First-principles data

With CAM-B3LYP, we obtain for SnGeSe4 (C2/m, No. 12) (remark: doubtful) an onset of strong absorption (10 per μm) of 3.925 eV, a reflectance at 589 nm of 21.16 %, a refractive index at 589 nm of 2.704, an extinction coefficient at 589 nm of 0.000, a refractive index at 193 nm of 3.471 and an extinction coefficient at 193 nm of 1.757. Calculations on CaAg2S2 (P-3m1) with GW (G0W0@HSE06) yield an onset of strong absorption (10 per μm) of 3.611 eV, a reflectance at 589 nm of 20.83 %, a refractive index at 589 nm of 2.679, an extinction coefficient at 589 nm of 0.028, a refractive index at 193 nm of 2.630 and an extinction coefficient at 193 nm of 1.534. Calculations on Zn2CuGaSe4 (Fmm2) with r2SCAN meta-GGA yield an onset of strong absorption (10 per μm) of 2.324 eV, a reflectance at 589 nm of 26.91 %, a refractive index at 589 nm of 3.139, an extinction coefficient at 589 nm of 0.219, a refractive index at 193 nm of 2.388 and an extinction coefficient at 193 nm of 2.417. With HSE06 hybrid DFT, we obtain for Mg2ZnCdO4 (P-1, No. 2) an onset of strong absorption (10 per μm) of 4.454 eV, a reflectance at 589 nm of 9.971 %, a refractive index at 589 nm of 1.923, an extinction coefficient at 589 nm of 0.000, a refractive index at 193 nm of 2.112 and an extinction coefficient at 193 nm of 0.496. Calculations on bismuth indate (Pna2_1, No. 33) (biaxial ε_∥ = +1.5%, (100) plane) with HSE06 hybrid DFT yield an onset of strong absorption (10 per μm) of 4.330 eV, a reflectance at 589 nm of 15.65 %, a refractive index at 589 nm of 2.309, an extinction coefficient at 589 nm of 0.000, a refractive index at 193 nm of 2.199 and an extinction coefficient at 193 nm of 1.395. With r2SCAN meta-GGA, we obtain for Ba2SnO4 (Fddd) an onset of strong absorption (10 per μm) of 4.324 eV, a reflectance at 589 nm of 10.07 %, a refractive index at 589 nm of 1.930, an extinction coefficient at 589 nm of 0.000, a refractive index at 193 nm of 2.114 and an extinction coefficient at 193 nm of 0.615. With LAK, we obtain for BeCu2GeS4 (I-4, No. 82) an onset of strong absorption (10 per μm) of 2.277 eV, a reflectance at 589 nm of 27.50 %, a refractive index at 589 nm of 3.200, an extinction coefficient at 589 nm of 0.126, a refractive index at 193 nm of 2.302 and an extinction coefficient at 193 nm of 1.237. Calculations on pyrite-type TiO2 (Pa-3) with MS2 yield an onset of strong absorption (10 per μm) of 2.571 eV, a reflectance at 589 nm of 30.44 %, a refractive index at 589 nm of 3.461, an extinction coefficient at 589 nm of 0.006, a refractive index at 193 nm of 2.207 and an extinction coefficient at 193 nm of 1.822. In the lab, TiO2 (anatase, I41/amd) shows a refractive index of 2.5612 (at 589.3 nm).